orthorhombic tin monoxide (SnO) (Cmce), P = 4 GPa by rev-vdW-DF2 => harmonic mean of the directional hole effective masses 0.902 mₑ
orthorhombic TiTaCo4Ni2 (Pmm2) by GGA-PBEsol => DOS within ~0.2 eV of EF 0.870 states/eV per atom, spin polarization near the Fermi level -41.89 %, largest atomic spin magnetic moment 0.843 μB, MCA energy (positive for easy-axis anisotropy) -0.012 meV/atom, magnetocrystalline anisotropy constant K (K > 0 for an easy axis) -0.169 MJ/m³, orbital magnetic moment μL of the most magnetic species 0.029 μB
trigonal Au4Ga3Bi3 (P3m1), under biaxial strain of -1% in the (0001) plane by HSE06 hybrid DFT => mean atomic volume 23.3 A^3/atom
potarite (PdHg) (P4/mmm) by r2SCAN meta-GGA => lowest Γ-point phonon frequency excluding acoustic modes (imaginary reported as negative) 115.2 cm⁻¹